| Compound | Symmetry | System | Theory | Surface energy [J/m2] |
|---|---|---|---|---|
| CoCu | P6̄m2, no. 187 | (112̄0) surface plane, 3.7 Å thin film | PW91 | 2.32 |